First-principles data

m-HfO2, titanium–vacancy complex (TiHf–VO), charge -2, spin 1, on the O site with 4 Hf at a mean 2.20 Å, about C1 symmetry, nucleus: Hf with 6 O at 2.03 to 2.26 Å, 3.41 Å from the atom with the most spin by HSE (remark: hardly checked against measurements for such a metal; the isotropic part lacks core polarization) → isotropic ¹⁷⁷Hf hyperfine coupling a -4.93 MHz, axial ¹⁷⁷Hf hyperfine coupling b (A∥ = a + 2b) -0.21 MHz